Calculated properties

Compound	Space group	Method	Remark	Energy difference ΔE with respect to the P1 phase [meV atom⁻¹]
SeO2 (selenium(IV) oxide)	P42/mnm	HSE06+D3(BJ)	doubtful: it includes the strain energy of another functional's geometry	477.6
stishovite (SiO2)	P42/mnm	BKS (force field)	-	-271.2